Computed values

## unsupported 5-cation-layer HfO2 (-111) slab cleaved from the monoclinic P21/c phase, with 2 × (O replaced by NH) on each face per 44 Å² cell
one-shot HSE06 on r2SCAN+rVV10 orbitals and geometries results
remark: not checked against measurements; sensitive to the arrangement of H
ionisation potential shift relative to the clean slab (measured from the bulk valence band maximum, averaged over the two faces): -1.20 eV